First-principles data

Formula, Symmetry, System, Method, Remark, Energy of substitution [eV]
hafnium tungsten carbide HfW3C4, "P-1, No. 2", "niobium on the tungsten site (site 2 of 2), 1 in 12", DFT-r2SCAN, -, -2.11
ordered CsCl0.75Br0.25, "Cmmm, No. 65", "selenium on the chlorine site (site 2 of 2), 1 in 12", DFT-HSE06, -, 3.07
Co3Pd intermetallic, "P4/mmm, No. 123", "gold on the palladium site, 1 in 8", PET-OMat-S (machine-learned potential), -, 0.32
lanthanum platinum aluminum silicide La2Pt4Al3Si, "P-4m2, No. 115", "gold on the platinum site (site 1 of 3), 1 in 16", r2SCAN+rVV10, doubtful, 0.98
enargite-type Cu3SbS4, -, "tellurium on the sulfur site (site 3 of 3), 1 in 16", PET-MAD-S 1.6 (machine-learned potential), -, 0.76
L12 VIr3, -, "palladium on the iridium site, 1 in 24", DFT-PBEsol, -, 0.60
RhNiCu2Al4, C2, "Fe substituting for Ni, 1 in 4", DFT-PBEsol, -, 0.54
Mg5ZnN4, Pmmn, "As substituting for N (6-fold site), 1 in 16", rev-vdW-DF2, doubtful: it includes the strain energy of another functional's geometry, 1.82
Ti4CrGa3 intermetallic, "I4/mmm, No. 139", "vanadium on the titanium site, 1 in 16", DFT-r2SCAN, -, 0.82
hafnium niobium nitride HfNbN2, "P-6m2, No. 187", "boron on the nitrogen site (next to 3 Hf and 3 Nb), 1 in 24", DFT-PBEsol, doubtful: two programs disagree under PBEsol, 2.22
Nb4CuSi, P4/mcc, "Pt substituting for Cu, 1 in 4", DFT-HSE06, -, -1.83
BaPt2Zn4, P42/mnm, "Ir substituting for Pt, 1 in 8", PET-OMAD-S (machine-learned potential), -, 1.08
tausonite (SrTiO3), -, "yttrium on the titanium site, 1 in 8", MS0, doubtful: it includes the strain energy of another functional's geometry, 3.40
YTl2InBr6, R3, "Cd substituting for Tl (site 2 of 2), 1 in 6", DFT-PBEsol, -, 1.49
strontium niobium vanadium oxide SrNb2V2O11, "Cm, No. 8", "tin on the vanadium site (site 1 of 2), 1 in 4", DFT-HSE06, -, 6.72
Ag2GeSTe2, "Cm, No. 8", "magnesium on the silver site, 1 in 12", DFT-r2SCAN, -, -1.72